Calculated properties

Crystal & Symmetry & Case & Theory & Remark & Total spin-up minus spin-down population of the La atoms [electrons] & Total spin-up minus spin-down population of the O atoms [electrons] & Total spin-up minus spin-down population of the Sb atoms [electrons] \\
\hline
hexagonal La$_2$O$_3$ & P$\bar{3}$m1 & antimony-on-lanthanum substitution, charge +1, spin 1/2, about C3v symmetry & DD-PBE0 on HSE06 geometries & this charge is never the stable one & 0.02 & 0.61 & 0.37 \\